First-principles data

Calculations on the (100) surface of PtNi2Cu5 [I4/mmm] (7.2 Å film) with HISS yield a density of states within about 0.2 eV of the Fermi energy of 0.283 states/eV per atom.
With GGA-PBEsol, we obtain for Zr3NbAl2C2 [P3m1, trigonal] a lowest zone-centre optic mode frequency (negative when imaginary) of 73.02 cm-1.